First-principles data

HSE06 run on Mg2Ge2PSb3 [C2] finished: average electron effective mass = 0.11 m0
PBEsol run on nickel zinc telluride (NiZnTe) [P4/nmm] (remark: without LO-TO splitting) finished: highest Γ-point phonon frequency = 187 cm^-1
vdW-DF2 run on GaAl3As2BiSb [Cm] finished: energy relative to the composition-weighted average of GaAl3As2Sb2 and GaAl3As2Bi2 in their Cm forms = 3.795 meV per atom
PET-OMAD-S (machine-learned potential) run on Mg4VSbAs6 [Cm] finished: minimum optical phonon frequency ω_min at the Γ point (imaginary modes negative) = 26.39 cm^-1
HSE06 run on intermetallic Sc2Ru3Al [Cmmm] finished: average volume per atom = 15.1 Å3/atom
PBEsol run on intermetallic SrPdNi4 [P-6m2] finished: c13 = 96.03 GPa, c33 = 246.9 GPa, c44 = 65.57 GPa, largest local spin magnetic moment μ_spin = 0.542 μB, isotropic Poisson ratio (VRH) = 0.304, longitudinal sound velocity vl (polycrystalline) = 5.040 km s⁻¹
PBEsol run on intermetallic BaSrLa2Ag8 [Immm] finished: incompressibility = 47 GPa
r2SCAN run on B2AsSb [R3m], uniaxial strain ε = -1.5% along [1-100] finished: average volume per atom = 15.8 Å3/atom
optB88-vdW run on hafnium niobium tungsten nitride (HfNb2WN4) [Pmm2] finished: electronic DOS in a window of about ±0.2 eV centered on the Fermi energy = 0.214 states/eV per atom
HSE06 run on strontium magnesium zinc germanide (SrMgZn2Ge2) [P-3m1], -1.6% (0001) biaxial strain finished: average volume per atom = 20.7 Å3/atom
PBEsol run on intermetallic TaNbRu4Cu2 [I4/mmm] finished: average volume per atom = 13.8 Å3/atom
r2SCAN run on MgCu2SnSSe3 [Cm] finished: average volume per atom = 23.1 Å3/atom